compound & system & method & remark & in-plane surface stress τ in the direction of the 4.90 Å cell vector (positive in tension) [N/m] & in-plane surface stress normal to the 4.90 Å lattice vector (positive = tensile) [N/m] & absolute shear surface stress along the 4.90 Å lattice vector [N/m] \\
\hline
freestanding (001)-oriented nonpolar Pbcn HfO2 thin film with a thickness of 6 cation layers & H2O adsorbed on both surfaces at 1 per 28 Å² each, indexed to lattice parameters 4.9, 5.7 and 5.2 Å & r²SCAN+rVV10 & not checked against measurements & 0.66 & -0.43 & 0.01 \\